Simulation summary

formula & symmetry & case & method & remark & result \\
\hline
SrPbF$_6$ & No. 149 & on the lattice of SrSnF6 & GGA-PBEsol & - & total (electronic + ionic) dielectric constant 7.6 \\
FeSi2 & I4/mcm & - & r²SCAN+rVV10 & not the ground state & near-Fermi-level density of states (DOS, window half-width ≈ 0.2 eV) 0.292 states/eV per atom; spin polarization near the Fermi level -10.54 %; highest spin moment of any atom 1.347 μ_B \\
NaAuAl2Se4 & I-4 & - & r²SCAN & doubtful: the cell and its end members may not have kept one structure & mixing enthalpy with respect to I-42d NaAlSe$_2$ and I-42d AuAlSe$_2$ 16.95 meV atom⁻¹ \\
PdZn$_2$ & No. 225 & on the lattice of PdAl2 & HSE & - & softest optical mode frequency at q = 0 (negative if unstable) 154.2 cm-1 \\
Sn$_2$Ge$_2$S$_3$Se & No. 8 & -1% biaxial strain in the (001) plane & BLYP & - & calculated band-gap energy 0.00 eV \\
SnCl$_3$ & No. 12 & at 2 GPa & PBEsol+D3 & doubtful: the cells may differ in a second way, such as a distortion that only some of them made, so their differences needn't come from the stated change; without LO-TO splitting & ω$_{max}$(Γ) 372 cm-1 \\
K$_2$CaMgF$_6$ & No. 225 & on the lattice of Rb2CaMgF6 & HSE & - & calculated minimum direct band gap 8.747 eV \\
AgAl2AsSe2 & I-4m2 & - & r²SCAN+SOC & - & m$_h$* (harmonic average over directions) 0.376 mₑ \\
Y$_2$ZnAl & No. 123 & - & vdW-DF3-opt1 & - & ΔH$_f$ -0.44 eV per atom \\
HfNb$_2$AlC$_4$ & No. 47 & - & GGA-PBEsol & - & atomic volume 11.0 Å3/atom \\
SiGeO$_4$ & No. 18 & - & HSE & - & calculated minimum direct band gap 5.526 eV \\
BaMgAg$_2$Ga & No. 44 & - & HSE & doubtful: it relaxed to a cell whose proportions differ from the given one's by over 8% & ΔH$_f$ -0.24 eV per atom \\
RuRhAu$_2$ & No. 22 & - & PET-OMat-S (machine-learned potential) & - & highest Gamma-point phonon wavenumber of the calculated cell 200.0 cm-1; mixing enthalpy with respect to I41/amd RhAu and I41/amd RuAu 11.97 meV atom⁻¹ \\
Sr$_2$BaGa & No. 99 & - & SevenNet-0 (machine-learned potential) & - & ΔH$_f$ -0.22 eV per atom \\
Zn$_2$SnTe$_2$Se$_2$ & No. 3 & at 2 GPa & r²SCAN & - & softest optical mode frequency at q = 0 (negative if unstable) 53.02 cm-1 \\
calcite-type InBO$_3$ & No. 167 & - & r²SCAN & - & ΔH$_f$ -2.31 eV per atom \\
Mg$_6$Se$_5$S & No. 189 & - & GGA-PBEsol & - & atomic volume 19.8 Å3/atom \\
Be3Hg2ZnSe6 & P3m1 & - & MS0 & - & atomic volume 21.7 Å3/atom \\
Y$_3$Se$_2$SF$_3$ & No. 155 & - & r²SCAN & - & atomic volume 17.8 Å3/atom \\
RbAgCaH4 & I4mm & on the lattice of RbKCaH4 & GGA-PBEsol & - & softest optical mode frequency at q = 0 (negative if unstable) -464.9 cm-1; orientationally averaged electronic relative permittivity ε$_r$,∞ 4.414; n$_∞$ (orientational average) 2.101; birefringence n$_∥$ − n$_⊥$ relative to the optic axis -0.083 \\
Zn$_2$SnGeAs$_4$ & No. 82 & - & r²SCAN & without LO-TO splitting & ω$_{max}$(Γ) 257 cm-1 \\
orthorhombic CrB & - & - & revTPSS & - & near-Fermi-level density of states (DOS, window half-width ≈ 0.2 eV) 0.651 states/eV per atom; Fermi-surface average of v$_F$ 3.435 10⁵ m/s \\
YZrTaO$_6$ & No. 102 & - & EV93 & - & m$_h$* (harmonic average over directions) 2.497 mₑ \\
InCdBiBr$_5$Cl & No. 1 & - & GGA-PBEsol & - & compression modulus 16 GPa \\